Calculated properties

With r2SCAN, we obtain for tetragonal HfRuTi$_{2}$ [P4/mmm, tetragonal] a reflectance (450 nm) of 56 %, a reflectance (550 nm) of 53 %, a reflectance (633 nm) of 56 % and a reflectance (650 nm) of 57 %.
Calculations on monoclinic NH$_{4}$NaMnP$_{2}$O$_{7}$·3H$_{2}$O [Cc, monoclinic] with r2SCAN+U yield a field gradient Vzz (Na) of -0.64 ×10²¹ V/m², a field gradient's asymmetry (Na) of 0.62, a quadrupole coupling size (Na) of 1.62 MHz, a highest NQR line (Na) of 0.861 MHz, a field gradient Vzz (Mn) of -2.34 ×10²¹ V/m² and a field gradient's asymmetry (Mn) of 0.90.